When an atomically thin sheet of ScInTe3 (Cm) (1 layer thick) is calculated with PBE+D3(BJ), the average nearest-neighbour interatomic distance is 2.881 Å, the vertical height h between the lowest and highest atoms is 6.951 Å, the lattice constant a is 4.167 Å and the b-axis lattice constant is 7.208 Å.